Computed values

| Crystal | Space group | System | Theory | Remark | Result |
|---|---|---|---|---|---|
| La<sub>2</sub>Ge<sub>2</sub>Se | R-3m | +1.5% shear, axes [0001] and [11-20] | HSE12 | - | N(E) within ~0.2 eV of E<sub>F</sub> 0.243 states/eV per atom; elastic strain energy 0.859 meV/atom; shear component of the stress tensor 0.711 GPa |
| Y<sub>2</sub>GeC | R-3m | in the unit cell of Y<sub>2</sub>SnC | PBEsol | - | N(E) within ~0.2 eV of E<sub>F</sub> 0.326 states/eV per atom; average Fermi velocity 5.507 10⁵ m/s |
| RhRuZr<sub>2</sub> | Fm-3m | - | LDA (VWN) | - | N(E) within ~0.2 eV of E<sub>F</sub> 0.780 states/eV per atom; average Fermi velocity 4.018 10⁵ m/s |
| NbCoNiAl | F-43m | - | HSE06 | - | N(E) within ~0.2 eV of E<sub>F</sub> 0.397 states/eV per atom; spin polarisation in the vicinity of the Fermi level -4.43 %; largest local magnetic moment (spin contribution) 1.807 Bohr magnetons |
| 1T-vanadium diselenide | - | +3% shear, axes [1-100] and [11-20] | LDA (VWN) | - | N(E) within ~0.2 eV of E<sub>F</sub> 0.891 states/eV per atom; average Fermi velocity 2.654 10⁵ m/s; largest local magnetic moment (spin contribution) 0.029 Bohr magnetons |
| hafnium monoboride (HfB) | Cmcm | - | rSCAN | - | N(E) within ~0.2 eV of E<sub>F</sub> 0.430 states/eV per atom; average Fermi velocity 5.061 10⁵ m/s |
| AlScSi | I4/mmm | in the unit cell of ScAlGe | HSE06 | - | N(E) within ~0.2 eV of E<sub>F</sub> 0.343 states/eV per atom |
| WTa<sub>5</sub> | Cmmm | - | r2SCAN | - | N(E) within ~0.2 eV of E<sub>F</sub> 1.063 states/eV per atom; intraband plasma frequency ω<sub>p</sub> (isotropic average) 7.056 eV; (ρλ)_avg over directions 5.875 10⁻¹⁶ Ω m² |
| Ta<sub>2</sub>NbHfC<sub>4</sub> | P2/m | - | optB88-vdW | - | N(E) within ~0.2 eV of E<sub>F</sub> 0.334 states/eV per atom |
| costibite CoSbS | Pmn21 | - | PBEsol | - | N(E) within ~0.2 eV of E<sub>F</sub> 0.188 states/eV per atom |
| Zn<sub>2</sub>Ni<sub>3</sub>La | P6/mmm | - | HSEsol | - | N(E) within ~0.2 eV of E<sub>F</sub> 0.292 states/eV per atom |
| AgPdY<sub>2</sub> | P4/mmm | - | HSE12s | - | N(E) within ~0.2 eV of E<sub>F</sub> 0.672 states/eV per atom; average Fermi velocity 5.624 10⁵ m/s |
| AuNi<sub>2</sub>Pt<sub>3</sub> | P4/mmm | at 2.5 gigapascals | HSE06 | - | N(E) within ~0.2 eV of E<sub>F</sub> 0.358 states/eV per atom; spin polarisation in the vicinity of the Fermi level -27.36 %; largest local magnetic moment (spin contribution) 1.315 Bohr magnetons |
| Sc<sub>2</sub>GeS | R-3m | - | HSE06 | - | N(E) within ~0.2 eV of E<sub>F</sub> 0.164 states/eV per atom; average Fermi velocity 6.424 10⁵ m/s |
| CaAl2Cu4 | I4/mmm | on the lattice of CaMg2Cu4 | r2SCAN-L | - | N(E) within ~0.2 eV of E<sub>F</sub> 0.336 states/eV per atom |
| Pt<sub>3</sub>Si<sub>2</sub> | P-3m1 | - | LDA | - | N(E) within ~0.2 eV of E<sub>F</sub> 0.370 states/eV per atom |
| PtRh<sub>2</sub>Ir | I-4m2 | - | PBEsol+SOC | - | N(E) within ~0.2 eV of E<sub>F</sub> 1.310 states/eV per atom |
| NiCoIr<sub>2</sub> | I-4m2 | - | r2SCAN+rVV10 | doubtful: a missing or small moment may come from starting with too little spin, or none | N(E) within ~0.2 eV of E<sub>F</sub> 1.118 states/eV per atom; average Fermi velocity 3.465 10⁵ m/s |
| NbTiO<sub>4</sub> | I-4m2 | ε_[001] = +2%, uniaxial | AM05 | - | N(E) within ~0.2 eV of E<sub>F</sub> 0.668 states/eV per atom; spin polarisation in the vicinity of the Fermi level 60.57 %; largest local magnetic moment (spin contribution) 0.427 Bohr magnetons; elastic strain energy 0.854 meV/atom; longitudinal stress in uniaxial tension (+) or compression (−) 1.327 GPa |
| NiRuMo<sub>2</sub> | Pmmm | - | BLYP | - | N(E) within ~0.2 eV of E<sub>F</sub> 1.020 states/eV per atom; average Fermi velocity 3.388 10⁵ m/s; relative energy vs. the P4/mmm polymorph 37.36 meV/atom |
| InZr<sub>4</sub>Sc | Cmmm | - | LDA | - | N(E) within ~0.2 eV of E<sub>F</sub> 1.197 states/eV per atom |
| Ta<sub>4</sub>SiCN<sub>2</sub> | Pmm2 | - | rMS-RPBEl | doubtful: the average over energy may be far from the value at the Fermi level itself, and can even change the other way | N(E) within ~0.2 eV of E<sub>F</sub> 0.314 states/eV per atom |
| Ga<sub>2</sub>Cr<sub>5</sub>Zr | P-4m2 | - | LDA | - | N(E) within ~0.2 eV of E<sub>F</sub> 0.921 states/eV per atom |
| Eu4AgAs | Cmmm | - | r2SCAN+D3(BJ) | doubtful | N(E) within ~0.2 eV of E<sub>F</sub> 0.852 states/eV per atom |
| LuCo2Ge2 | I4/mmm | +3% uniaxial strain along [001] | LDA | - | N(E) within ~0.2 eV of E<sub>F</sub> 0.505 states/eV per atom; elastic strain energy 5.977 meV/atom; longitudinal stress in uniaxial tension (+) or compression (−) 4.838 GPa |
| GaAg | R-3m | - | PBEsol+SOC | - | N(E) within ~0.2 eV of E<sub>F</sub> 0.342 states/eV per atom; average Fermi velocity 10.77 10⁵ m/s |
| SnPd<sub>5</sub> | R32 | in the unit cell of Au<sub>5</sub>Sn | PBEsol | - | N(E) within ~0.2 eV of E<sub>F</sub> 0.826 states/eV per atom |
| indium phosphide (InP) | I4/m | at 1 gigapascals | LDA | - | N(E) within ~0.2 eV of E<sub>F</sub> 0.394 states/eV per atom |
| CoMo<sub>2</sub>B<sub>2</sub> | Immm | +1% biaxial strain parallel to (001) | r2SCAN+rVV10 | - | N(E) within ~0.2 eV of E<sub>F</sub> 0.520 states/eV per atom; elastic strain energy 4.111 meV/atom; ⟨σ<sub>∥</sub>⟩ (tension positive) 6.527 GPa |
| CrB | Cmcm | - | revTPSS | - | N(E) within ~0.2 eV of E<sub>F</sub> 0.651 states/eV per atom; average Fermi velocity 3.435 10⁵ m/s |
| Ta4Mo | R-3m | - | PBEsol | - | N(E) within ~0.2 eV of E<sub>F</sub> 1.053 states/eV per atom; Hill shear modulus 72.56 GPa; E<sub>VRH</sub> 196.2 GPa; elastic modulus C<sub>11</sub> 310.1 GPa; elastic modulus C<sub>12</sub> 181.8 GPa; elastic modulus C<sub>13</sub> 167.7 GPa |
| SnCdAsSb | R3m | ε_[0001] = +1.5%, uniaxial | OFR2 | - | N(E) within ~0.2 eV of E<sub>F</sub> 0.064 states/eV per atom; elastic strain energy 1.690 meV/atom; longitudinal stress in uniaxial tension (+) or compression (−) 0.971 GPa |